Simulation summary

With DFT-r2SCAN, we obtain for a chemically disordered alloy of Ca4Ir0.25Pd0.75O6 [No. 167] a mean nearest neighbour distances (Ir–O) of 2.03 Å and a mean nearest neighbour distances (Pd–O) of 2.02 Å.